First-principles data

## palladium platinum bromide PdPtBr₆ [P3̄1m]
r2SCAN+rVV10 shifted to the HSE06 gap results
calculated onset above band gap: 0.02 eV
onset of direct absorption at 10 per μm: 1.91 eV
efficiency of an ideal solar cell 0.5 μm thick by direct absorption: 25.3 %

## MgMn2SnO6 [R3]
HSE06 results
sizes of the largest moments within atomic spheres (Mn): 4.09 μB

## Y5Ru4Sn [P4/mmm]
r2SCAN results
calculated band gap: 0.00 eV

## MgAg₆In₅ intermetallic [C2/m]
r2SCAN results
states at the Fermi level per eV per atom of its element (Ag 4d): 0.052
states at the Fermi level per eV per atom of its element (In 5s): 0.13
states at the Fermi level per eV per atom of its element (In 5p): 0.41

## cesium thallium vanadium fluoride Cs₂TlVF₆ [R3̄m]
r2SCAN+U shifted to the HSE06 gap results
refractive index at long wavelengths: 1.60
electronic permittivity: 2.57
refractive index at 589 nm: 1.62
Abbe number: 54
onset of direct absorption at 1 per μm: 5.36 eV
calculated onset above band gap: 1.69 eV

## calcium yttrium neptunium nitride Ca₂YNpN₄ [P2/m]
HSE06 results
calculated band gap: 1.72 eV

## hafnium osmium silicide HfOsSi [P6̄2m]
r2SCAN results
bulk modulus: 236 GPa

## BaAsTeO₆ [P312]
r2SCAN results
plasma frequency: 1.20 eV
rms Fermi velocity: 1.54 ×10⁵ m/s
resistivity times mean free path: 65.9 ×10⁻¹⁶ Ω m²
lowest plasma frequency: 0.40 eV
highest plasma frequency: 1.45 eV
resistivity times mean free path along best axis: 46.0 ×10⁻¹⁶ Ω m²

## Ni3Sb2 [Ibam]
r2SCAN results
reflectance (450 nm): 54 %
reflectance (550 nm): 57 %
reflectance (633 nm): 59 %
reflectance (650 nm): 59 %

## Mn3Fe2 [R-3m]
r2SCAN results
volume: 13.5 Å³/atom

## MoFeSn intermetallic [F4̄3m], iron-57 Mössbauer spectra
r2SCAN results
isomer shift against α-iron (Fe): -0.11 mm/s
quadrupole splitting (Fe): 0.00 mm/s

## Ni₃Pd₃Pt intermetallic [R3̄]
r2SCAN results
bulk modulus: 192 GPa